First-principles data

With r2SCAN, we obtain for Ag7Mg12La2 (P-6) a shear modulus of 13.6 GPa, a Young's modulus of 37.7 GPa, a Poisson ratio of 0.38, a density of 4.73 g/cm³, a hydrostatic bulk modulus of 53.8 GPa and a universal anisotropy index of 8.1. Calculations on Cu3Ba2 (R-3m) with r2SCAN yield a shear modulus of 14.2 GPa, a Young's modulus of 36.9 GPa, a Poisson ratio of 0.30, a density of 5.38 g/cm³, a hydrostatic bulk modulus of 30.6 GPa and a universal anisotropy index of 0.64. Calculations on VNb2Sb (Ama2) with r2SCAN yield a shear modulus of 84.9 GPa, a Young's modulus of 218 GPa, a Poisson ratio of 0.28, a density of 8.60 g/cm³, a hydrostatic bulk modulus of 168 GPa and a universal anisotropy index of 0.30. With r²SCAN+rVV10, we obtain for BiAgP2Se6 (R-3) a shear modulus of 12.9 GPa, a Young's modulus of 33.3 GPa, a Poisson ratio of 0.29, a density of 5.52 g/cm³, a hydrostatic bulk modulus of 23.0 GPa and a universal anisotropy index of 2.0. With r2SCAN, we obtain for RuCoNbSc (P4mm) a shear modulus of 78.6 GPa, a Young's modulus of 202 GPa, a Poisson ratio of 0.29, a density of 7.89 g/cm³, a hydrostatic bulk modulus of 157 GPa and a universal anisotropy index of 0.05. Calculations on Mo3KCsO10 (P-1) with r2SCAN yield a shear modulus of 10.9 GPa, a Young's modulus of 28.1 GPa, a Poisson ratio of 0.29, a density of 4.05 g/cm³, a hydrostatic bulk modulus of 18.5 GPa and a universal anisotropy index of 2.7. Calculations on Sn4InTe5 (Immm) with r²SCAN+rVV10 yield a shear modulus of 23.9 GPa, a Young's modulus of 61.1 GPa, a Poisson ratio of 0.28, a density of 6.52 g/cm³, a hydrostatic bulk modulus of 46.1 GPa and a universal anisotropy index of 2.9. Calculations on Cu4CaP2 (R-3m) with r2SCAN yield a shear modulus of 35.7 GPa, a Young's modulus of 96.0 GPa, a Poisson ratio of 0.34, a density of 5.74 g/cm³, a hydrostatic bulk modulus of 99.6 GPa and a universal anisotropy index of 4.8. Calculations on ZrNbAg (P4/nmm) with r2SCAN yield a shear modulus of 44.6 GPa, a Young's modulus of 120 GPa, a Poisson ratio of 0.35, a density of 8.41 g/cm³, a hydrostatic bulk modulus of 130 GPa and a universal anisotropy index of 0.07. Calculations on Ga4Cu2Ca3 (C2/m) with r2SCAN yield a shear modulus of 34.8 GPa, a Young's modulus of 85.5 GPa, a Poisson ratio of 0.23, a density of 4.76 g/cm³, a hydrostatic bulk modulus of 46.6 GPa and a universal anisotropy index of 1.2. Calculations on AlGa2AgCa (I-4m2) with r2SCAN yield a shear modulus of 34.2 GPa, a Young's modulus of 88.0 GPa, a Poisson ratio of 0.29, a density of 5.25 g/cm³, a hydrostatic bulk modulus of 67.4 GPa and a universal anisotropy index of 0.17. With r2SCAN, we obtain for OsTb3O7 (Cmcm) a shear modulus of 88.8 GPa, a Young's modulus of 224 GPa, a Poisson ratio of 0.26, a density of 9.11 g/cm³, a hydrostatic bulk modulus of 153 GPa and a universal anisotropy index of 0.26.